When the etch step (*O)2SiF2 + HF(g) + iPrOH(g) → (*O)SiF3 + *OH + CH3(CH(CH3)(OH))(g) (HF breaking the Si-O back bond, with iPrOH as the proton's relay; once the site has reacted with 1 HF) on amorphous SiO2 with a surface OH concentration of 4.1 × 10¹⁴ cm⁻² (at the Si that starts bonded to F at 1.57, F at 1.58, O at 1.60 and O at 1.61 Å, whose 1.61 Å bond breaks, 1.45 nm² cell) is calculated with transition-state theory on HSE06-D3(BJ)//r²SCAN+rVV10 with a ωB97M-V cluster correction (remark: r2SCAN+rVV10 missed its lab check on barriers; one patch of a glass that a learned potential made; one site of one small amorphous model; the products lie above the transition state; the surface is metastable, as it has a lower form), the common logarithm of the rate coefficient in s⁻¹ for crossing the barrier from the adsorbed state at 25 °C is 5.0, the common logarithm of the rate coefficient in s⁻¹ for crossing the barrier from the adsorbed state at 250 °C is 8.4 and the common logarithm of the rate coefficient in s⁻¹ for crossing the barrier from the adsorbed state at 600 °C is 10.3.

We ran r²SCAN+rVV10 on a vacuum-separated Hf0.5Zr0.5O2 (111) slab containing 6 cation layers and constructed from the monoclinic structure (space group P21/c) (Hf and Zr in alternate planes, bare) (remark: not checked against measurements) and found that its mean metal–ligand bond distance ⟨d⟩ in metal layer 1 numbered from the surface and averaged over the two faces is 2.107 Å, its mean metal–ligand bond distance ⟨d⟩ in metal layer 2 numbered from the surface and averaged over the two faces is 2.130 Å and its mean metal–ligand bond distance ⟨d⟩ in metal layer 3 numbered from the surface and averaged over the two faces is 2.133 Å.